First-principles data

P substituting for Si at the coincidence interface of tetragonal MoSi2(110) with β-Si3N4(0001) (most stable site, one solute atom per 0.53 nm², matched at 3:1 surface cells, rotated by 29.9°, Si3N4 strained by 3.1% and 2.8%) was studied in r2SCAN (remark: an idealized interface, with no sites tried inside the Si3N4), where its shortest P–Mo interatomic distance involving the solute equals 2.43 Å, its shortest P–Si interatomic distance involving the solute equals 2.63 Å, its Q_Bader(P solute) equals -0.77 e and its P solute Voronoi volume equals 13.3 Å3.